DFT results

DFT (PBEsol) predicts that Hf₂Ni₂Al (space group P4/mbm) (under biaxial strain of -0.8% in the (001) plane) has a density of states within about 0.2 eV of the Fermi level of 0.700 states/eV per atom.

DFT (PBEsol) gives Cu3Zn2Al5 (space group Cm) (+1.2% uniaxial strain along [001]) a density of states within about 0.2 eV of the Fermi level of 0.284 states/eV per atom, an energy relative to the unstrained cell of 0.284 meV/atom and a uniaxial stress, positive in tension of 0.542 GPa.

RPBE gives MnRh₂Lu (space group Fm3̄m) a density of states within about 0.2 eV of the Fermi level of 0.453 states/eV per atom, a mean Fermi velocity of 3.253 10⁵ m/s, a spin polarisation near the Fermi level of 43.20 % and a largest spin moment on one atom of 3.760 μB.

RPBE predicts that BaNbSb2 (space group I4/mmm) (on the lattice of BaWSb2) (remark: doubtful) has a density of states within about 0.2 eV of the Fermi level of 0.559 states/eV per atom.

DFT (r2SCAN) gives cubic Laves phase HfNi₂ a density of states within about 0.2 eV of the Fermi level of 0.561 states/eV per atom, a shear modulus (Hill average) of 94.27 GPa, a Young's modulus (Hill average) of 243.4 GPa, an elastic constant C11 of 308.0 GPa, an elastic constant C12 of 137.5 GPa and an elastic constant C44 of 100.8 GPa.

DFT (PBEsol) predicts that Fe2Co4TlGa (space group R-3m) (remark: doubtful) has a density of states within about 0.2 eV of the Fermi level of 0.370 states/eV per atom and a spin polarisation near the Fermi level of 18.90 %.

AM05 predicts that TaMo₃ (space group P2/m) has a density of states within about 0.2 eV of the Fermi level of 0.435 states/eV per atom and a mean Fermi velocity of 7.300 10⁵ m/s.

DFT (PBE) predicts that Ga₃Sb₂PAs₄ (space group R3m) (using the Ga₃Al₂PAs₄ cell parameters) has a density of states within about 0.2 eV of the Fermi level of 0.449 states/eV per atom.

DFT (PBEsol) gives ZrRuB (space group P-62m) a density of states within about 0.2 eV of the Fermi level of 0.264 states/eV per atom.

r2SCAN+rVV10 predicts that Co₃Pd₂Ni₃ (space group Pm) (under biaxial strain of +2% in the (001) plane) has a density of states within about 0.2 eV of the Fermi level of 1.044 states/eV per atom, a spin polarisation near the Fermi level of -72.51 % and a largest spin moment on one atom of 2.097 μB.

rev-vdW-DF2 predicts that Ca₂GaPb (space group Amm2) has a density of states within about 0.2 eV of the Fermi level of 0.351 states/eV per atom and a mean Fermi velocity of 4.277 10⁵ m/s.

DFT (r2SCAN) predicts that lithium monosilicide (LiSi) (space group Immm) has a density of states within about 0.2 eV of the Fermi level of 0.162 states/eV per atom and a mean Fermi velocity of 6.779 10⁵ m/s.

optB88-vdW gives Pb₂ZrTaO₆ (space group P4/mmm) (at p = 4 GPa) a density of states within about 0.2 eV of the Fermi level of 0.434 states/eV per atom.

DFT (PBE) predicts that copper scandium oxide (CuScO₂) (space group P4/mmm) has a density of states within about 0.2 eV of the Fermi level of 0.310 states/eV per atom and a mean Fermi velocity of 5.069 10⁵ m/s.

DFT (PBE) gives WMoFeB2 (space group Cmmm) a density of states within about 0.2 eV of the Fermi level of 0.504 states/eV per atom, a spin polarisation near the Fermi level of -33.24 % and a largest spin moment on one atom of 1.543 μB.

DFT (PBE) predicts that HfN (space group P63/mmc) (-3% biaxial strain in the (0001) plane) (remark: doubtful: the k-mesh, or the interpolation on it, may be too coarse) has a density of states within about 0.2 eV of the Fermi level of 0.278 states/eV per atom and a mean Fermi velocity of 5.497 10⁵ m/s.